Calculated properties

Within PET-OMAD, anharmonic (SCPH), on a structure that the potential relaxed and DFT didn't, Y4Ta12O35S (Cm) (temperature: 300) is found to have an anharmonicity measure σ^A at 300 K without zero-point motion (SCPH, machine-learned potential) of 0.21.
AgHg2BSe4 (I-4) (temperature: 300) was studied in PET-OMAD, anharmonic (SCPH), on a structure that the potential relaxed and DFT didn't, where its anharmonicity measure σ^A at 300 K without zero-point motion (SCPH, machine-learned potential) equals 0.32.